Calculated properties

Q: What does r²SCAN give for FeAl in Pm-3m (in tension along [111], other stresses relaxed) (remark: a lower, probably false magnetic state was set aside; run without spin, though a magnetic state lies lower at the highest stress)?
A: The distance between the Fe-Al neighbours that the load stretches most (at 12.5% tensile strain) is 2.767 Å and the distance between the Fe-Al neighbours that the load stretches most (at 15% tensile strain) is 2.828 Å.